Calculated properties

bare Mo(110), band of the symmetric Mo-C stretch of C bonded to three Mo and O (one mode per cell) at the reacting site after the step Ru(dmbd)(CO)3 → Ru(dmbd)(CO)2* + CO* (dmbd = 2,3-dimethylbutadiene), 1.1 nm² cell | PBEsol (remark: such values missed their lab check in r2SCAN+rVV10; the product may have lower forms) | band position (harmonic approximation) 531 cm-1